amorphous InGaZnO4 of low density (4.75 g/cm³), O atom (bonded to 1 Ga and 2 Zn at 1.77 to 1.96 Å), defect-free, quenched sample 7 by r²SCAN (remark: such values missed their lab check; a learned potential made the glass) => C_Q(¹⁷O) -4.43 MHz, quadrupolar asymmetry parameter η_Q 0.82
amorphous In-Ga oxide (In:Ga = 1:1), O atom (bonded to 3 In and 1 Ga; 3.84 Å from the defect) at an O vacancy (charge +2; the missing O was bonded to 3 In and 1 Ga; nearest metals In at 2.2 Å, Ga at 2.3 Å, In at 2.5 Å, In at 2.6 Å and Ga at 3.8 Å) by HSE06 on r²SCAN geometries (remark: such values missed their lab check; a learned potential made the glass) => C_Q(¹⁷O) 3.83 MHz